First-principles data

## triclinic InMo2O4 (P-1)
DFT (r2SCAN) results
net moment: 0.00 μB/atom